DFT results

formula	symmetry	method	result	expt.
TiVN	No. 119	r2SCAN	density 5.34 g/cm³; energy above competing phases 166 meV/atom; cohesive energy 5.90 eV/atom; states at Fermi level 0.56 per eV per atom	-
PbMg(BO<sub>3</sub>)<sub>2</sub>	No. 148	r2SCAN	density 5.71 g/cm³; energy above competing phases -18 meV/atom; cohesive energy 5.64 eV/atom	-
KTi₅As₆	R-3m, rhombohedral	r2SCAN	density 5.18 g/cm³; energy above competing phases 45 meV/atom; cohesive energy 4.39 eV/atom; states at Fermi level 0.63 per eV per atom	-
Pb<sub>7</sub>EuTh<sub>8</sub>Cl<sub>48</sub>	No. 147	r2SCAN+rVV10	density 4.31 g/cm³; energy above competing phases 76 meV/atom; cohesive energy 4.31 eV/atom	-
Rb<sub>5</sub>AgRh<sub>4</sub>I<sub>18</sub>	No. 156	vdW-DF-cx	density 5.06 g/cm³; energy above competing phases 77 meV/atom	-
Be<sub>2</sub>GaGeSiN<sub>5</sub>	No. 5	r2SCAN	density 4.63 g/cm³; cohesive energy 5.26 eV/atom	-
K2Si4O9	P-1	r2SCAN	density 2.18 g/cm³; energy above competing phases 22 meV/atom; cohesive energy 5.88 eV/atom	K2Si4O9 (phase not stated): density 2.335 g/cm³
NaNiAsO<sub>4</sub>	No. 148	r2SCAN+U+rVV10	density 3.96 g/cm³; energy above competing phases 1 meV/atom	-
PbLa3Sb4Se4S8	P1	r2SCAN+rVV10	density 5.61 g/cm³; energy above competing phases 60 meV/atom; cohesive energy 4.24 eV/atom; states at Fermi level 0.13 per eV per atom	-
Lu<sub>3</sub>HfV<sub>4</sub>O<sub>12</sub>	No. 11	r2SCAN+U	density 8.36 g/cm³; energy above competing phases 29 meV/atom	-
CaBi<sub>2</sub>O<sub>6</sub>	No. 136	r2SCAN+rVV10	density 7.31 g/cm³; cohesive energy 4.23 eV/atom	-
cesium metatitanate	No. 63	r2SCAN+rVV10	density 4.38 g/cm³; energy above competing phases 23 meV/atom; cohesive energy 5.16 eV/atom	-